- zinc tin arsenide (ZnSnAs2) [R3m]: GGA-PBEsol bulk modulus 59 GPa
- In5P3As2 [I-4m2]: GFN1-xTB (tight binding) bulk modulus 62 GPa
- In2PAs [P3m1]: PET-OMAD-S (machine-learned potential) bulk modulus 59 GPa
- CdZnNCl [P3m1]: PBE+D3(BJ) bulk modulus 46 GPa
- SnGe2Si2 [R3m]: PET-OMAD-S (machine-learned potential) bulk modulus 65 GPa
- thallium gallium sulfide (TlGaS2) [P3m1]: MACE-MPA-0+D3(BJ) (machine-learned potential) bulk modulus 28 GPa
- iron cobalt boride (FeCoB) [Cm]: PET-OMat-S (machine-learned potential) bulk modulus 241 GPa
- cubic perovskite BaTiO3: optB88-vdW bulk modulus 169 GPa; vs measured: bulk modulus = 200 GPa (cubic perovskite)
- scandium indium aluminum nitride (Sc2InAlN4) [R-3m]: PET-OMat-S+D3(BJ) (machine-learned potential) bulk modulus 202 GPa
- zinc germanide (Zn2Ge) [Fm-3m]: DFT-LDA bulk modulus 78 GPa
- titanium tantalum silicide (TiTaSi2) [Pmmm]: PET-MAD-S 1.6 (machine-learned potential) bulk modulus 147 GPa
- sodium bismuth oxide (NaBiO3) [R3c]: r²SCAN bulk modulus 108 GPa
- Fe [Fm-3m]: DFT-LDA bulk modulus 347 GPa; vs measured: Fe (Im-3m): bulk modulus = 168.3 GPa (isothermal)
- MgZn2SSe2 [P-3m1]: PET-OMat-S (machine-learned potential) bulk modulus 64 GPa
- barium copper ruthenium oxide (BaCu3Ru4O12) [Im-3]: SevenNet-l3i5 (machine-learned potential) bulk modulus 205 GPa
- Cu-Hf compound CuHf [Pm-3m]: PET-OMat-S (machine-learned potential) bulk modulus 124 GPa
- lead niobium tantalum oxide (Pb2NbTaO6) [P4/mmm]: SevenNet-0 (machine-learned potential) bulk modulus 163 GPa
- SnTi3N4Cl4 [Cmm2]: PET-OMat-S+D3(BJ) (machine-learned potential) bulk modulus 45 GPa
- AuCu3-type YSn3: r²SCAN bulk modulus 63 GPa
- gallium aluminum phosphide (GaAl6P7) [I-4m2]: PET-OMat-S+D3(BJ) (machine-learned potential) bulk modulus 87 GPa
- indium gallium sulfide (In3GaS6) [R3]: MACE-MPA-0 (machine-learned potential) bulk modulus 77 GPa
- chromium titanium nitride (CrTiN2) [P4/mmm]: GGA-PBE bulk modulus 261 GPa
- Bi2O2Se [I4/mmm]: SevenNet-0 (machine-learned potential) bulk modulus 76 GPa
- Ga4Al2P3As3 [P3m1], on the lattice of In4Al2P3As3: SevenNet-l3i5 (machine-learned potential) bulk modulus 31 GPa
- Ca2VGeO6 [P4/mmm]: CHGNet 0.3.0 (machine-learned potential) bulk modulus 174 GPa
- In5NAs4 [Cm]: SevenNet-l3i5 (machine-learned potential) bulk modulus 51 GPa
- Y-Bi compound YBi2 [Cmce]: SevenNet-0 (machine-learned potential) bulk modulus 54 GPa
- wurtzite MgO [P63mc]: PET-MAD-S 1.6 (machine-learned potential) bulk modulus 115 GPa; vs measured: MgO (rock-salt, Fm-3m): bulk modulus = 167 GPa (extrapolated to the athermal limit)
- yttrium lutetium oxide (YLuO3) [P3m1]: GGA-PBEsol bulk modulus 159 GPa
- scandium nickel tin telluride (Sc2Ni2SnTe) [R3m]: GGA-PBEsol bulk modulus 107 GPa
- HfZrSi2O8 [C2/m]: PBE+D3(BJ) bulk modulus 66 GPa
- cubic CsCdCl3 [Pm-3m]: PET-OMat-S (machine-learned potential) bulk modulus 29 GPa